Within ωB97M-V/SMD//B3LYP-D4, the aqueous oxidation of the Ge-H bond of GeH(SiH3)(OH)-H (a cluster model of SiGe) by H2O2 (3 further explicit waters, etchant at 1 mol/L, one-step oxidation) (remark: this method missed its lab check; B3LYP-D4 and ωB97M-V disagree, so the saddle may be misplaced; probably too high, as this functional overestimates saddles with a long O-O bond; ωB97M-V's barriers for Ge and SiGe are far above those from measured etch rates) is found to have a Gibbs free energy of activation ΔG‡ at 25 °C for the greatest climb from the reactants or any previously reached minimum of 162.2 kJ/mol, a per-bond log10 TST rate (rate in s⁻¹) for 1 M etchant at T = 25 °C of -15.6 and a log_10 of the per-bond second-order Eyring rate constant (M⁻¹ s⁻¹) at 25 °C in the dilute limit of -15.6. Within PBE0-D3(BJ)/SMD//B3LYP-D4, OH⁻-mediated Si–Sn bond scission in the SiGeSn model cluster SiH3-SnH3 in water (3 added explicit waters, c(etchant) = 1 mol/L, direct no-adduct path instead of the lowest path located) (remark: this method missed its lab check; a structure keeps a stray imaginary mode) is found to have a Gibbs free energy of activation ΔG‡ at 25 °C for the greatest climb from the reactants or any previously reached minimum of 57.9 kJ/mol. the aqueous etching reaction in which HF acts with HCl to split the Si–N bond of Si(NH2)3-NHSiH3 (a model cluster for Si3N4) (3 additional explicit water molecules, 1 M preassociated etchant, associative pathway) was studied in PBE0-D3(BJ)/SMD//B3LYP-D4 (remark: this method missed its lab check; probably overstates the barrier, as another protonated group would leave first; ωB97M-V's Si-N barriers are far below those from measured etch rates), where its Gibbs free energy of activation ΔG‡ at 25 °C for the greatest climb from the reactants or any previously reached minimum equals 61.0 kJ/mol and its decadic logarithm of the Eyring–Polanyi rate per bond in s⁻¹ at 25 °C with the pre-formed etchant complex at 1 mol dm⁻³ equals 2.1. Within ωB97M-V/C-PCM//B3LYP-D4, the aqueous cleavage of the Si-O bond of Si(OH)3-OSi(OH)3 (a cluster model of SiO2) by water (helped by H2PO4⁻) (3 further explicit waters, etchant at 1 mol/L, an alternative to the lowest path found, associative path) (remark: this method missed its lab check) is found to have a Gibbs free energy of activation ΔG‡ at 25 °C for the greatest climb from the reactants or any previously reached minimum of 73.9 kJ/mol.